DFT results

Q: What does PBEsol give for random substitution of rhodium by fluorine in elemental rhodium in Fm-3m, No. 225 (N_defects/N_sites = 2.9/100) (remark: many defects may have changed form on relaxing)?
A: The RMS atomic displacement from lattice sites is 0.11 Å and the largest principal strain against the perfect crystal at equal volume, in any cell, uncertain by up to 2 points is 0.1 %.